[r2SCAN+rVV10] monoclinic IrV2O7 [No. 5]: magnetic moment per atom = 0.0 μ_B/atom